First-principles data

Compound	Case	Theory	Remark	Result
a-InGaO (In:Ga = 1:5)	Ga atom (bonded to 5 O; 3.77 Å from the defect) at an O vacancy (charge 0; the missing O was bonded to 1 In and 2 Ga; nearest metals Ga at 1.5 Å, In at 1.8 Å, Ga at 2.3 Å, Ga at 3.2 Å and Ga at 3.4 Å)	LAK on r²SCAN geometries	such values missed their lab check; a learned potential made the glass	quadrupole coupling C_Q of ⁷¹Ga 16.2 MHz
a-GaZnO (Ga:Zn = 5:1)	Ga atom (bonded to 4 O; 3.27 Å from the defect) at an O vacancy with one H 2.1 Å away (charge -1; as H on metal; the missing O was bonded to 3 Ga; the metals nearest to the vacant site are Ga at 1.5 Å, Ga at 1.7 Å, Ga at 2.5 Å, Ga at 3.5 Å and Zn at 3.5 Å)	DFT-r2SCAN	such values missed their lab check; a learned potential made the glass; metals trap two of the electrons	quadrupole coupling C_Q of ⁷¹Ga 23.1 MHz; field-gradient asymmetry η 0.27
amorphous multicomponent oxide with In, Ga and Zn cations in a mole ratio of 1:4:1	Ga atom (bonded to 5 O; 3.20 Å from the defect) at an O vacancy (charge 0; the missing O was bonded to 3 In and 1 Ga; nearest metals Ga at 1.6 Å, In at 1.8 Å, In at 2.6 Å, In at 2.7 Å and Ga at 3.2 Å)	DFT-r2SCAN	such values missed their lab check; a learned potential made the glass	quadrupole coupling C_Q of ⁷¹Ga -20.3 MHz; field-gradient asymmetry η 0.16
amorphous Ga2O3	Ga atom (bonded to 5 O at 1.89 to 1.96 Å), defect-free, quenched sample 8	HSE06 on r²SCAN geometries	such values missed their lab check; a learned potential made the glass	quadrupole coupling C_Q of ⁷¹Ga -18.2 MHz
a-GaZnO (Ga:Zn = 2:1)	Ga atom (neighbours O at 1.87, 1.91, 1.98 and 2.00 Å; H at 1.68 Å; nearest metal Ga at 2.88 Å; 1.68 Å from the defect) at an O vacancy holding one H (charge +1; as H on metal; the missing O was bonded to 2 Ga and 1 Zn; nearest metals Ga at 1.7 Å, Zn at 1.8 Å, Ga at 3.0 Å, Zn at 3.3 Å and Ga at 3.5 Å)	HSE06 on r²SCAN geometries	such values missed their lab check; a learned potential made the glass	quadrupole coupling C_Q of ⁷¹Ga -8.5 MHz; field-gradient asymmetry η 0.72